Calculated properties

Within r²SCAN with independent particles and HSE06's gap, at 589 nm, ScAlCO (space group R-3m, rhombohedral) (gap: HSE06, wavelength: 589, thickness: 500) is found to have a real refractive index (589 nm) of 2.87 and a Δn(589 nm) of 0.163.

Experiment gives BiVO4 (phase not stated) a refractive index of 2.45 (at 670 nm, mean index). dreyerite (BiVO₄) was studied in r²SCAN with independent particles and HSE06's gap, at 589 nm, where its real refractive index (589 nm) equals 2.38.

zircon-type ScVO₄ was studied in r²SCAN with independent particles and HSE06's gap, at 589 nm, where its real refractive index (589 nm) equals 2.22.

Within r²SCAN+rVV10 with independent particles and r²SCAN+rVV10's gap, at 589 nm, ZnSnTe₅ (space group I-4, tetragonal) (gap: own, wavelength: 589, thickness: 500) is found to have a real refractive index (589 nm) of 4.98 and a Δn(589 nm) of 1.281.